Simulation summary

WC run on Ca₂SiGeO₆ (Fm3̄m) (remark: doubtful: it includes the strain energy of another functional's geometry) finished: enthalpy of mixing ΔH_mix from the Pm3̄m end members CaSiO₃ and CaGeO₃ = 1.822 meV per atom